Simulation summary

formula, symmetry, method, result
C₁₅H₁₈O₃, C2, r2SCAN+rVV10, average Bader charge of C 0.15 e; average Bader charge of H 0.07 e; average Bader charge of O -1.17 e
B1 Fe1, I4₁/amd, r2SCAN meta-GGA, average Bader charge of Fe 0.56 e; average Bader charge of B -0.56 e
Ac3 Ga2 Mn1 O9, C2/m, r2SCAN+U, average Bader charge of Mn 1.82 e; average Bader charge of Ga 2.00 e; average Bader charge of Ac 2.29 e; average Bader charge of O -1.41 e
As4 Ni1 Pd3 Ti1 Zr2, Pm, r2SCAN meta-GGA, average Bader charge of Zr 1.68 e; average Bader charge of Ti 1.45 e; average Bader charge of Ni -0.11 e; average Bader charge of Pd -0.51 e; average Bader charge of As -0.79 e
Ba3 I2 O6 Se2, C2/c, r2SCAN meta-GGA, average Bader charge of Ba 1.62 e; average Bader charge of Se 2.01 e; average Bader charge of I -0.75 e; average Bader charge of O -1.23 e
Ir6 Ru1 Zn1, P4/mmm, r2SCAN meta-GGA, average Bader charge of Ru 0.45 e; average Bader charge of Ir -0.19 e; average Bader charge of Zn 0.71 e
Ni2MnSi, Fm-3m, r2SCAN meta-GGA, average Bader charge of Ni -0.40 e; average Bader charge of Mn 0.74 e; average Bader charge of Si 0.07 e
F5 In1 Na1 Rb1, C2/c, r2SCAN meta-GGA, average Bader charge of Rb 0.92 e; average Bader charge of Na 0.91 e; average Bader charge of In 2.20 e; average Bader charge of F -0.80 e